Q: What does r2SCAN give for TiFeNi6 (P4/mmm)?
A: The interband ε2 averaged over 800–2500 nm is 50.